First-principles data

Formula, Space group, Case, Method, "m*_DOS (electrons, G0W0) [m₀]"
rhombohedral Hf1 Pd2 S6, "R3̄m, No. 166", "start: HSE06, carriers: electrons", "G0W0@HSE06, with spin-orbit coupling where it matters, at 300 K", 2.14
cubic O3 Rb1 Ta1, "Pm3̄m, No. 221", -, "G0W0@r2SCAN, with spin-orbit coupling where it matters, at 300 K", 0.76